First-principles data

LAK on r2SCAN geometries run on amorphous InGaZnO4 with a low mass density of 5.53 g cm⁻³, O atom (bonded to 2 Ga and 1 Zn at 1.87 to 1.93 Å), quenched sample no. 7, free of defects (remark: such values missed their lab check; a learned potential made the glass) finished: C_Q (e²qQ/h) of ¹⁷O = 4.44 MHz